TiWFe4Al2 [P4/mmm], neutral vacant Fe site (VFe)
functional: r2SCAN with the RPA's correction
energy of a vacancy of Fe with the RPA's correction: 1.69 eV